DFT results

Compound & System & Functional & Remark & d$_{min}$(H_ads···In_surf), nonbonded [Å] & Largest adsorption-induced change in B-H bond length [Å] \\
\hline
B2H6 adsorbed on bare In0.5Ga0.5As(110) & coverage 0.69 per nm², intact & r2SCAN+rVV10 & the alloy is an ordered stand-in & 2.51 & 0.013 \\